{"compound": "CsKGeSe2S", "space_group": "C2/m, monoclinic", "method": "r2SCAN+rVV10 shifted to the HSE06 gap", "refractive index at long wavelengths": 2.08, "electronic permittivity": 4.32, "refractive index at 589 nm": 2.18, "birefringence at long wavelengths": 0.124, "birefringence at 589 nm": 0.139, "onset of direct absorption at 1 per μm [eV]": 2.94}